DFT results

According to r2SCAN+rVV10, an AP-stacked WSe$_{2}$/MoSe$_{2}$ vdW heterobilayer (bottom → top, AbA BaB) (stacking read from the bottom up, capitals denote anions, lattice-matched by strain, electrostatically doped in a symmetric double-gate geometry, carrier temperature 300 K, ions clamped) (remark: not checked against measurements) has a proportion of carriers residing in layer 1 from the bottom for a total sheet hole density of 3×10¹³ cm⁻² of 0.59, a proportion of carriers residing in layer 2 from the bottom for a total sheet hole density of 3×10¹³ cm⁻² of 0.41, a proportion of carriers residing in layer 1 from the bottom for a total sheet hole density of 1×10¹³ cm⁻² of 0.60, a proportion of carriers residing in layer 2 from the bottom for a total sheet hole density of 1×10¹³ cm⁻² of 0.40, a proportion of carriers residing in layer 1 from the bottom for a total sheet hole density of 0.3×10¹³ cm⁻² of 0.61 and a proportion of carriers residing in layer 2 from the bottom for a total sheet hole density of 0.3×10¹³ cm⁻² of 0.39.
According to PBEsol on rescaled r2SCAN geometries, a free-standing (100) nanofilm (thickness 1.16 nm) of Ir (Fm$\bar{3}$m, cubic) (slab of 6 atomic layers, ordered F adlayer (6.7 atoms/nm²) on the top surface, 300 K, transport along [001]) (remark: not checked against measurements) has a ballistic conductance divided by width (G$_{b}$/W) of 18.9 G₀/nm, a specific ballistic conductance G$_{b}$/A of 1.27 ×10¹⁵ S/m², a Sharvin conductance per unit area relative to the bulk value of 0.619, a fraction of bulk conductivity at the same constant scattering time of 0.394 and a G$_{bal}$/G$_{bal}$,clean along the same crystal direction of 0.722.
At the ωB97M-V//r2SCAN+rVV10 level, CH$_{3}$ adsorbed on Cl-terminated Si(100)-(2×1) with one Cl per dimer atom (0.85 intact molecules per nm²) (remark: not checked against measurements; a bond of the surface opens) shows an E$_{ads}$ (negative for stable adsorption) of -0.87 eV.
According to scalar-relativistic r2SCAN, the Ba + Ir system (two neutral atoms in free space) (spin-polarized (unrestricted), lowest state found) has a spin-squared expectation value ⟨S²⟩ at 1.5 Å of 0.76, a spin-squared expectation value ⟨S²⟩ at 1.6 Å of 0.76, a spin-squared expectation value ⟨S²⟩ at 1.8 Å of 0.76, a spin-squared expectation value ⟨S²⟩ at 2 Å of 0.76 and a spin-squared expectation value ⟨S²⟩ at 2.2 Å of 0.76.
According to rev-vdW-DF2, atomic Cl adsorbed on Ni-terminated δ-Ni2Si(100) (axes b < a < c) (remark: this method missed its lab check on binding energies) has a ΔG$_{ads}$ (harmonic approximation, 200 °C, 10 Pa) of -2.56 eV, a ΔG$_{ads}$ (harmonic approximation, 300 °C, 10 Pa) of -2.36 eV and a ΔG$_{ads}$ (harmonic approximation, 400 °C, 10 Pa) of -2.15 eV.
According to ωB97M-V without VV10//ωB97X-D3(BJ), gaseous FeCl(CO) (name: carbonylchloroiron) has a μ$_{tot}$ of 3.39 D.
At the PBE0-D3(BJ) on r2SCAN+rVV10 geometries level, the reaction Ga-O + HF → Ga-F + H-O of one molecule with one Ga-O bond in amorphous InGaZnO4 (lowest found in a search over such bonds) (remark: the same calculation in r2SCAN+rVV10 missed its lab check on reaction energies; a learned potential made the glass; the search is unsure in glasses with a metal; the attacked bond doesn't fully break) shows a reaction energy ΔE referenced to the isolated molecule and the bare glass, negative if favorable of -1.34 eV.
According to rev-vdW-DF2, isolated Zr atom on substrate-free 1H-NbS$_{2}$ single layer with a through-thickness S divacancy, one S atom missing from each face at the same lateral site (TS for passing through the sheet) has an absolute out-of-plane displacement from the sheet mid-plane of 0.55 Å, a Bader partial charge of zirconium of 1.41 e, a Hirshfeld magnetic moment of Zr of 0.00 μ_B, a M$_{tot}$ of 0 μ_B, a shortest Zr-S distance of 2.49 Å and a shortest Zr-Nb distance of 2.75 Å.
At the r2SCAN + transition-state theory with r2SCAN vibrations level, Al$_{2}$Sc (Fd$\bar{3}$m, cubic) (0.2 atomic percent excess scandium) (remark: this method missed its lab check on diffusion in compounds; a lower path may exist) shows an activation energy for net-transport (not tracer) diffusion of Al at 300 °C of 1.70 eV, a log₁₀ of the Al diffusivity for net mass transport (not the tracer diffusivity) in cm²/s at 100 °C of -25.4, a log₁₀ of the Al diffusivity for net mass transport (not the tracer diffusivity) in cm²/s at 300 °C of -17.4, a log₁₀ of the Al diffusivity for net mass transport (not the tracer diffusivity) in cm²/s at 400 °C of -15.1, a pre-exponential factor of the net-transport (not tracer) diffusion coefficient of Al of 0.004 cm²/s and a diffusion activation volume of Al, net mass transport rather than tracer of 0.58 atomic volumes.
According to rev-vdW-DF2, In_S in free-standing monolayer 2H-MoS$_{2}$ (remark: such values missed their lab check) has a transition level ε(1+/0) measured from the VBM of 0.57 eV, a donor ionization energy (1+/0) of 1.16 eV, an ε(+1/0) vs. vacuum of -5.59 eV, an acceptor ionization energy (0/1-) of 1.56 eV, a transition level ε(0/1-) measured down from the CBM of 0.17 eV and an ε(0/-1) vs. vacuum of -4.60 eV.
At the optB88-vdW//rev-vdW-DF2 level, the reaction Nb(CH3O)5(g) + Si2H6(g) → NbSi2(s) + 5 CO(g) + 21/2 H2(g) (remark: this method missed its lab check, putting depositions too far uphill) shows a reaction energy without zero-point or thermal corrections of 9.39 eV, a Gibbs reaction energy at 200 °C, all gases at 1 bar each of -0.61 eV, a Gibbs reaction energy at 300 °C, all gases at 1 bar each of -2.29 eV and a Gibbs reaction energy at 400 °C, all gases at 1 bar each of -3.97 eV.
According to r2SCAN+rVV10, one Pt atom on free-standing monolayer 1H-MoS2 with one S vacancy in the upper face, at 2% biaxial tension (where it lands from below) has a Bader partial charge of platinum of 0.09 e, a Hirshfeld magnetic moment of Pt of 0.00 μ_B, a M$_{tot}$ of 0 μ_B, a shortest Pt-S distance of 2.26 Å and a shortest Pt-Mo distance of 2.65 Å.
According to scalar-relativistic CCSD(T), the S + Br system (two neutral atoms in free space) (state: lowest found, energy reference: free atoms) (remark: not checked against measurements) has a pair potential V(r) at r = 1.5 Å of 8.679 eV, a pair potential V(r) at r = 1.6 Å of 4.003 eV, a pair potential V(r) at r = 1.8 Å of -0.683 eV and a pair potential V(r) at r = 2 Å of -2.198 eV.
At the harmonic transition-state theory on rev-vdW-DF2 level, the H-transfer step from adsorbed CH$_{2}$C(CH$_{2}$)CH$_{2}$O to the Ru(10$\bar{1}$1) surface, CH$_{2}$C(CH$_{2}$)CH$_{2}$O* → CH$_{2}$C(CH$_{2}$)CHO* + H* (remark: this method missed its lab check on barriers; the saddle is mainly another motion than the bond's breaking) shows a log₁₀ of the forward rate constant k$_{f}$ (s⁻¹) at 200 °C of 9.0, a log₁₀ of the forward rate constant k$_{f}$ (s⁻¹) at 300 °C of 9.6, a log₁₀ of the forward rate constant k$_{f}$ (s⁻¹) at 400 °C of 10.1 and a log10 of the reverse rate constant in s⁻¹ at 300 °C, per site at unit coverages of 3.1.
At the r2SCAN level, Al at the coincidence interface of Cu(111) with Ta-terminated trigonal Ta2N(0001) (substituting for Cu 3.2 Å from the interface plane, one solute atom per 0.72 nm², matched at 13:9 surface cells, rotated by 13.9°, Ta2N strained by -1.2% and -1.2%) (remark: not checked against measurements; an idealized interface, with no sites tried inside the Ta2N) shows a solute binding energy relative to a substitutional site in bulk Cu, negative if bound of 0.02 eV.
At the r2SCAN on HSE06 geometries level, N replacing O in α-quartz SiO$_{2}$ (charge +1, spin 1, about C1 symmetry, nucleus: O with 2 Si at 1.59 to 1.64 Å, 2.6 Å from the atom with the most spin) (remark: HSE06, which gave the structure, may spread the hole too far; in a test radical the isotropic part was over 25% off the all-electron value) shows an isotropic hyperfine interaction with the oxygen-17 nucleus of -7.52 MHz and a uniaxial hyperfine constant b of the oxygen-17 nucleus (A∥ = a + 2b) of -6.50 MHz.